compound, symmetry, case, method, remark, result
Cs2SbOF5, I4mm, -, DFT-r2SCAN, -, E_form -2.65 eV atom⁻¹
Ag2ZnSnS4, I-42m, "Se substituting for Ag, 1 in 10", DFT (LDA), doubtful, total spin moment per cell 0.470 μB; maximum spin magnetic moment on a single atom 0.104 μB